Computed values

Calculations on an ordered monolayer of the thiol C10H5F17S (R-SH → RS* + H*, R = 1H,1H,2H,2H-perfluorodecyl, H* on a surface anion) on α-Al$_{2}$O$_{3}$ (surface orientation (0001), no adsorbates) (packing density 3.41 molecules/nm², 2 per supercell) with rev-vdW-DF2 (remark: this kind of calculation missed its lab check; such changes were mostly too negative) yield a work function change upon coating (vacuum level shift, no band bending) of 0.90 eV. With BEEF-vdW on rev-vdW-DF2 geometries, we obtain for an ordered monolayer of the amine C8H19N (R-NH2 → RNH2*, R = octyl) on clean TiN(100) surface (packing density 3.2 molecules/nm², 2 per supercell) (remark: this kind of calculation missed its lab check; such changes were mostly too negative) a work function change upon coating of -1.28 eV. With BEEF-vdW on rev-vdW-DF2 geometries, we obtain for an ordered monolayer of the amine C18H39N (R-NH2 → RNH2*, R = octadecyl) on bare Cu(111) (3.64 molecules per nm², 1 per cell) (remark: this kind of calculation missed its lab check; such changes were mostly too negative) a work function change upon coating of -2.36 eV. Calculations on an ordered monolayer of the sulfonic acid C10H5F17O3S (R-SO3H → RSO3* + H*, R = 1H,1H,2H,2H-perfluorodecyl, H* on a surface anion) on clean monoclinic WO$_{3}$(001) (packing density 1.84 molecules/nm², 1 per supercell) with r2SCAN+rVV10 on rev-vdW-DF2 geometries (remark: this kind of calculation missed its lab check; such changes were mostly too negative; protons moved, so the layer isn't quite the equation's product) yield a work function change upon coating (vacuum level shift, no band bending) of -0.67 eV. Calculations on an ordered monolayer of the silanetriol C6H8O3Si (O-H* + R-Si(OH)3 → O-Si(OH)2R* + H2O, R = phenyl) on hydroxylated (0001) surface of α-quartz SiO$_{2}$ (geminal silanols, 9.7 OH/nm²) (packing density 4.87 molecules/nm², 2 per supercell) with BEEF-vdW on rev-vdW-DF2 geometries (remark: this kind of calculation missed its lab check; such changes were mostly too negative; the silanes aren't cross-linked; includes a rearrangement of the surface) yield a work function change upon coating (vacuum level shift, no band bending) of -1.85 eV. With optB88-vdW on rev-vdW-DF2 geometries, we obtain for an ordered monolayer of the phosphonic acid C18H39O3P (R-PO(OH)2 → RPO3* + H2, R = octadecyl) on bare (110)-oriented tungsten surface (packing density 4.04 molecules/nm², 2 per supercell) (remark: this kind of calculation missed its lab check; such changes were mostly too negative; noisy by about 0.05 eV) a work function change upon coating of -1.66 eV. Calculations on an ordered monolayer of the carboxylic acid C5H10O2 (R-COOH → RCOO* + ½ H2, R = butyl) on bare (0001)-oriented ruthenium surface (packing density 3.97 molecules/nm², 1 per supercell) with r2SCAN+rVV10 on rev-vdW-DF2 geometries (remark: this kind of calculation missed its lab check; such changes were mostly too negative) yield a work function change upon coating of -1.66 eV. With rev-vdW-DF2, we obtain for an ordered monolayer of the thiol C18H38S (R-SH → RS* + ½ H2, R = octadecyl) on bare (110)-oriented molybdenum surface (packing density 4.09 molecules/nm², 2 per supercell) (remark: this kind of calculation missed its lab check; such changes were mostly too negative) a work function change upon coating of -1.96 eV. Calculations on an ordered monolayer of the thiol C6H5F9S (R-SH → RS* + H*, R = 1H,1H,2H,2H-perfluorohexyl, H* on a surface anion) on bare monoclinic HfO2(-111) (2.29 molecules per nm², 1 per cell) with optB88-vdW on rev-vdW-DF2 geometries (remark: this kind of calculation missed its lab check; such changes were mostly too negative) yield a work function change upon coating (vacuum level shift, no band bending) of -0.52 eV. With r2SCAN+rVV10 on rev-vdW-DF2 geometries, we obtain for an ordered monolayer of the thiol C10H5F17S (R-SH → RS* + H*, R = 1H,1H,2H,2H-perfluorodecyl, H* on a surface anion) on clean anatase TiO$_{2}$(101) surface (packing density 3.45 molecules/nm², 2 per supercell) (remark: this kind of calculation missed its lab check; such changes were mostly too negative; protons moved, so the layer isn't quite the equation's product) a work function change upon coating (vacuum level shift, no band bending) of 0.29 eV. Calculations on an ordered monolayer of the carboxylic acid C13H26O2 (R-COOH → RCOO* + ½ H2, R = dodecyl) on bare Au(111) (5.49 molecules per nm², 2 per cell) with BEEF-vdW on rev-vdW-DF2 geometries (remark: this kind of calculation missed its lab check; such changes were mostly too negative; without the herringbone reconstruction) yield a work function change upon coating of -0.75 eV. Calculations on an ordered monolayer of the silanetriol C11H26O4Si (O-H* + R-Si(OH)3 → O-Si(OH)2R* + H2O, R = 11-hydroxyundecyl) on (0001) surface of β-Si$_{3}$N$_{4}$ with OH and NH coverages of 6.0 and 6.0 nm⁻² (packing density 4 molecules/nm², 2 per supercell) with optB88-vdW on rev-vdW-DF2 geometries (remark: this kind of calculation missed its lab check; such changes were mostly too negative; the silanes aren't cross-linked) yield a work function change upon coating (vacuum level shift, no band bending) of -1.02 eV. With r2SCAN+rVV10 on rev-vdW-DF2 geometries, we obtain for an ordered monolayer of the amine C18H39N (R-NH2 → RNH2*, R = octadecyl) on bare (0001)-oriented cobalt surface (packing density 5.44 molecules/nm², 2 per supercell) (remark: this kind of calculation missed its lab check; such changes were mostly too negative) a work function change upon coating of -3.31 eV.